Computed values

When K$_{2}$LiCoH$_{6}$ (#164) is calculated with r²SCAN, the mean onsite force constant of the potassium atoms is 34 N/m, the mean onsite force constant of the lithium atoms is 74 N/m, the mean onsite force constant of the cobalt atoms is 463 N/m and the mean onsite force constant of the hydrogen atoms is 81 N/m.